First-principles data

compound & case & method & remark & ¹⁷O quadrupolar coupling constant C_Q [MHz] \\
\hline
a-InGaZnO4 & O atom (bonded to 2 In and 1 Zn; 3.71 Å from the defect) at an O vacancy (charge 0; the missing O was bonded to 2 In and 1 Zn; nearest metals In at 1.7 Å, In at 2.0 Å, Zn at 2.6 Å, Ga at 3.4 Å and Ga at 3.7 Å) & HSE06 on r2SCAN geometries & such values missed their lab check; a learned potential made the glass & 5.25 \\